Simulation summary

Compound & Case & Functional & Remark & Ru 3d5/2 core-level binding energy (CLBE, Fermi-level reference, aligned to one measured peak) [eV] & XPS chemical shift of Ru 3d5/2 from the substrate component [eV] \\
\hline
0.25 ML O(hcp)/Ru(0001)-(2×2) & surface Ru atom (bonded to H and 9 Ru; 1.2 Å below the adsorbate-free surface's top heavy atom) beside intact adsorbed GaMe3, adsorption density 0.99 nm⁻² & RPBE ΔSCF on r2SCAN+rVV10 geometries & its lab check passed, but had no case like this; at best metastable, as a reacted form is lower & 279.61 & -0.38 \\